{"compound": "8-formula-unit CaTiO3 perovskite supercell with 4 Na substituted for Ca and 4 Ta for Ti", "system": "one quasi-random cell, stress-free, space group P1, pseudocubic axes a ≤ b ≤ c, single domain at 0 K and fixed strain", "method": "r2SCAN+rVV10 with PBEsol's Born charges and ε∞", "remark": "this method missed its lab check; the perovskite cell's tilts and polarity may come from its cation order; the cell is polar, so this may be a frozen ferroelectric's response; its force constants are noisier than usual; r2SCAN+rVV10 overestimates undoped CaTiO3's permittivity", "lowest principal static permittivity": 77.3, "middle principal static permittivity": 109, "highest principal static permittivity": 132}
{"compound": "coherent, periodic (111) multilayer of perovskite-phase SrTiO3 and BaZrO3", "system": "2 and 2 cation planes in turn, stress-free, space group P1, pseudocubic axes a ≤ b ≤ c, single domain at 0 K and fixed strain", "method": "DFT-LDA", "remark": "the same calculation in r2SCAN+rVV10 missed its lab check; functionals disagree on how polar it is; the cell is polar, so this may be a frozen ferroelectric's response; omits the quantum motion that keeps real SrTiO3 non-polar", "lowest principal static permittivity": 95.5, "middle principal static permittivity": 160, "highest principal static permittivity": 254}
{"compound": "8-formula-unit CaTiO3 perovskite supercell with 4 Na substituted for Ca and 4 Nb for Ti", "system": "one quasi-random cell, stress-free, space group P1, pseudocubic axes a ≤ b ≤ c, single domain at 0 K and fixed strain", "method": "DFT-LDA", "remark": "the same calculation in r2SCAN+rVV10 missed its lab check; the perovskite cell's tilts and polarity may come from its cation order; the cell is polar, so this may be a frozen ferroelectric's response; r2SCAN+rVV10 overestimates undoped CaTiO3's permittivity", "lowest principal static permittivity": 91.3, "middle principal static permittivity": 149, "highest principal static permittivity": 166}
{"compound": "perovskite SrZrO3 with 1 In substituting for Zr and 1 H interstitial per 8 formula units", "system": "lowest arrangement found, stress-free, space group P1, pseudocubic axes a ≤ b ≤ c, single domain at 0 K and fixed strain", "method": "r2SCAN+rVV10 with PBEsol's Born charges and ε∞", "remark": "this method missed its lab check; the cell is polar, so this may be a frozen ferroelectric's response", "lowest principal static permittivity": 26.2, "middle principal static permittivity": 29.5, "highest principal static permittivity": 35.5}
{"compound": "rutile TiO2 with 2 Ti replaced by In and 2 interstitial hydrogen in a supercell of 8 formula units", "system": "lowest arrangement found, stress-free, space group Pm, the ideal rutile cell's axes a ≤ b, single domain at 0 K and fixed strain", "method": "DFT (PBEsol)", "remark": "the same calculation in r2SCAN+rVV10 missed its lab check; the cell is polar, so this may be a frozen ferroelectric's response; undoped rutile TiO2 comes out much too soft", "lowest principal static permittivity": 25.9, "middle principal static permittivity": 56.1, "highest principal static permittivity": 130}
{"compound": "Ruddlesden-Popper Sr4Ti3O10 with 2 La for Sr and 2 Na for Sr in 2 formula units", "system": "lowest arrangement found, stress-free, space group Pc, the ideal Ruddlesden-Popper cell's axes a ≤ b, single domain at 0 K and fixed strain", "method": "DFT (PBEsol)", "remark": "the same calculation in r2SCAN+rVV10 missed its lab check; the Ruddlesden-Popper cell can't hold tilts that may lower it; the cell is polar, so this may be a frozen ferroelectric's response; its symmetry isn't settled", "lowest principal static permittivity": 21.7, "middle principal static permittivity": 110, "highest principal static permittivity": 148}
{"compound": "8-formula-unit SrTiO3 perovskite supercell with 6 Nd substituted for Sr and 6 Al for Ti", "system": "one quasi-random cell, stress-free, space group Amm2, pseudocubic axes a ≤ b ≤ c, single domain at 0 K and fixed strain", "method": "DFT-LDA", "remark": "the same calculation in r2SCAN+rVV10 missed its lab check; omits the quantum motion that keeps real SrTiO3 non-polar", "lowest principal static permittivity": 20.3, "middle principal static permittivity": 29.9, "highest principal static permittivity": 33.4}
{"compound": "perovskite CaTiO3 with 1 Bi for Ca and 1 Sc for Ti in 8 formula units", "system": "one quasi-random cell, stress-free, space group P1, pseudocubic axes a ≤ b ≤ c, single domain at 0 K and fixed strain", "method": "r2SCAN+rVV10 with PBEsol's Born charges and ε∞", "remark": "this method missed its lab check; the perovskite cell's tilts and polarity may come from its cation order; functionals disagree on how polar it is; the cell is polar, so this may be a frozen ferroelectric's response; r2SCAN+rVV10 overestimates undoped CaTiO3's permittivity", "lowest principal static permittivity": 95.9, "middle principal static permittivity": 116, "highest principal static permittivity": 137}
{"compound": "8-formula-unit SrHfO3 perovskite supercell with 1 Na substituted for Sr and 1 F for O", "system": "lowest arrangement found, stress-free, space group Pm, pseudocubic axes a ≤ b ≤ c, single domain at 0 K and fixed strain", "method": "DFT (PBEsol)", "remark": "the same calculation in r2SCAN+rVV10 missed its lab check", "lowest principal static permittivity": 25.7, "middle principal static permittivity": 28.7, "highest principal static permittivity": 31.3}
{"compound": "coherent, periodic (001) multilayer of perovskite-phase BaTiO3 and BaZrO3", "system": "2 and 2 cation planes in turn, stress-free, space group Pnc2, pseudocubic axes a ≤ b, single domain at 0 K and fixed strain", "method": "r2SCAN+rVV10 with PBEsol's Born charges and ε∞", "remark": "this method missed its lab check; the cell is polar, so this may be a frozen ferroelectric's response", "lowest principal static permittivity": 28.1, "middle principal static permittivity": 33.6, "highest principal static permittivity": 55.1}